First-principles data

## monoclinic In1 Pt2 Sr2(100) slab (C2/c, #15), 9.9 Å film
r2SCAN meta-GGA results
density of states within about 0.2 eV of the Fermi level: 0.490 states/eV per atom

## Ag4 Al2 La1, (100)-oriented film, about 10 Å thick (on the ordered crystal's own axes), with Li for the outermost Ag
r2SCAN meta-GGA results
density of states within about 0.2 eV of the Fermi level: 0.538 states/eV per atom

## Mg3IrAu2 (P4/mmm), (110) surface, 6.6 Å film
MS0 results
remark: doubtful
density of states within about 0.2 eV of the Fermi level: 0.396 states/eV per atom

## Ni1 Ru1 Si1, (001)-oriented film, about 10 Å thick (on the ordered crystal's own axes), with Pd for the outermost Ni
HISS results
density of states within about 0.2 eV of the Fermi level: 0.375 states/eV per atom

## trigonal C1 Nb1 Ta1(11-20) slab (P3m1, #156), 7.8 Å film
optB86b-vdW results
density of states within about 0.2 eV of the Fermi level: 0.622 states/eV per atom

## cubic Au1 Pd2 Zn1(110) slab (Fm-3m, #225), 8.8 Å film
DFT (PBEsol) results
density of states within about 0.2 eV of the Fermi level: 0.266 states/eV per atom

## Ti3Cu (P4/mmm), (110) surface, 6.1 Å film
r2SCAN meta-GGA results
density of states within about 0.2 eV of the Fermi level: 1.522 states/eV per atom

## tetragonal Co1 Rh1 Sc1 Si2 (I-4m2, #119)
HSE06 hybrid DFT results
density of states within about 0.2 eV of the Fermi level: 0.268 states/eV per atom

## cubic Ta3 V1(110) slab (Fm-3m, #225), 9.1 Å film
r2SCAN meta-GGA results
density of states within about 0.2 eV of the Fermi level: 1.347 states/eV per atom

## tetragonal La2 O2 Sn3 Y4(101) slab (I4/mmm, #139), 4.6 Å film
DFT (PBEsol) results
density of states within about 0.2 eV of the Fermi level: 0.903 states/eV per atom

## AuAg2 (Immm), (100) surface, 10.0 Å film
r2SCAN meta-GGA results
remark: doubtful
density of states within about 0.2 eV of the Fermi level: 0.218 states/eV per atom

## tetragonal Al2 Ba1 Sn2(100) slab (P4/nmm, #129), 5.1 Å film
DFT (PBEsol) results
remark: doubtful
density of states within about 0.2 eV of the Fermi level: 0.466 states/eV per atom

## Ba2Pd6CuP (R-3m), (11-20) surface, 6.8 Å film
DFT (PBEsol) results
density of states within about 0.2 eV of the Fermi level: 0.511 states/eV per atom

## tetragonal Al4 Co5 Ga1(110) slab (P4/mmm, #123), 8.0 Å film
vdW-DF3-opt2 results
density of states within about 0.2 eV of the Fermi level: 0.711 states/eV per atom

## monoclinic Au2 Cu1 Sn4(110) slab (C2/m, #12), 7.7 Å film
r2SCAN meta-GGA results
remark: doubtful
density of states within about 0.2 eV of the Fermi level: 0.407 states/eV per atom

## orthorhombic Ge1 Si1 Ti1 (Fdd2, #43)
DFT (PBEsol) results
density of states within about 0.2 eV of the Fermi level: 0.367 states/eV per atom

## hexagonal Au1 Ba1 O2(11-20) slab (P63/mmc, #194), 8.4 Å film
DFT (PBEsol) results
remark: doubtful: a missing or small moment may come from starting with too little spin, or none
density of states within about 0.2 eV of the Fermi level: 1.563 states/eV per atom

## Hf5RuRh4, (110) film, about 9 Å thick, with Cu for the outermost Rh
DFT (PBEsol) results
density of states within about 0.2 eV of the Fermi level: 1.017 states/eV per atom

## orthorhombic Co2 La1 Zn5(010) slab (Immm, #71), 3.6 Å film
r²SCAN+rVV10 results
remark: doubtful
density of states within about 0.2 eV of the Fermi level: 0.684 states/eV per atom

## Al2 Cu2 Ni1, (0001)-oriented film, about 10 Å thick (on the ordered crystal's own axes)
r2SCAN meta-GGA results
density of states within about 0.2 eV of the Fermi level: 0.595 states/eV per atom

## cubic Bi1 In1 Rh1(110) slab (F-43m, #216), 6.8 Å film
SG4 results
density of states within about 0.2 eV of the Fermi level: 0.657 states/eV per atom

## Zr2ZnC, (001) film, about 9 Å thick (on the ordered crystal's own axes), with Hg for the outermost Zn
SG4 results
density of states within about 0.2 eV of the Fermi level: 0.577 states/eV per atom

## Fe1 Hf4, (100)-oriented film, about 12 Å thick
DFT (PBEsol) results
density of states within about 0.2 eV of the Fermi level: 1.062 states/eV per atom
largest spin moment on one atom: 0.000 μB
spin polarisation near the Fermi level: 2.65 %

## tetragonal Au3 In1 Sb2 (I4/mmm, #139)
DFT (PBEsol) results
density of states within about 0.2 eV of the Fermi level: 0.426 states/eV per atom

## rutile MoO2(110) slab (P42/mnm, #136), 3.5 Å film
SCAN+rVV10 results
density of states within about 0.2 eV of the Fermi level: 0.753 states/eV per atom

## SrPt2Si (P6222), (11-20) surface, 10.3 Å film
r²SCAN+SOC results
density of states within about 0.2 eV of the Fermi level: 0.319 states/eV per atom

## Zr2Ru3PdSi3 (Amm2)
DFT (PBEsol) results
density of states within about 0.2 eV of the Fermi level: 0.674 states/eV per atom

## Ta2W (P-3m1), (10-11) surface, 9.2 Å film
TM results
density of states within about 0.2 eV of the Fermi level: 1.019 states/eV per atom

## monoclinic Ca2 In1 Ir2 Sn3(010) slab (Cm, #8), 8.7 Å film
r2SCAN meta-GGA results
density of states within about 0.2 eV of the Fermi level: 0.517 states/eV per atom

## monoclinic N6 Sc5 Zr1(010) slab (C2/m, #12), 4.8 Å film
DFT-LDA results
density of states within about 0.2 eV of the Fermi level: 0.263 states/eV per atom

## NiAs-type PdTe(10-10) slab, 7.2 Å film
DFT-LDA results
remark: doubtful
density of states within about 0.2 eV of the Fermi level: 0.537 states/eV per atom

## CaCoMnGe2 (I-4m2), (100) surface, 7.9 Å film
DFT-LDA results
density of states within about 0.2 eV of the Fermi level: 0.707 states/eV per atom
spin polarisation near the Fermi level: -18.88 %
largest spin moment on one atom: 2.850 μB